First-principles data

K2InNbS4 (space group I-42m), start: r²SCAN by GW (G0W0@r²SCAN) → calculated energy gap 2.7 eV
Ca2MgRh5Si2 (calcium magnesium rhodium silicide) (space group P4/mbm) by a learned potential, at 300 K with vibrations, on a structure that the potential relaxed and DFT didn't → vibrationally corrected equilibrium volume at 300 K (machine learning interatomic potential) 16.24 Å³/atom